{"compound": "O interstitial in a monoclinic HfO2(010) stack sandwiched between TiN(001) electrodes, with 7.5 more O atoms per nm²", "system": "at interface 2, within the outer electrode plane, coverage 9.4×10¹³ cm⁻²", "method": "DFT-HSE06", "remark": "one site in one model; the defect moves or rebonds away from this site; includes a wider rearrangement of the stack; not checked against measurements", "defect formation energy for electrons exchanged with the electrode Fermi level, with respect to O2 molecules [eV]": -2.27}
{"compound": "V_O in a monoclinic-ZrO2(010) stack between TiN(001) electrodes", "system": "monoclinic ZrO2 region, 6.5 Å away from the last atomic plane of the electrode at interface 2, bonded to 3×Zr, 9.2×10¹³ cm⁻²", "method": "LAK", "remark": "one site in one model; not checked against measurements", "defect formation energy for electrons exchanged with the electrode Fermi level, with respect to O2 molecules [eV]": 6.19, "scavenging energy to move this site's O into the electrode (negative if favourable) (on an inner site of the electrode's N in its middle plane, which is pushed towards the interface or into it) [eV]": 7.83, "reaction energy for O scavenging from this site by an existing N vacancy in the electrode (negative = exothermic) [eV]": 1.72, "energy to move O from this site to the nearer interface (negative if favorable) [eV]": 0.43}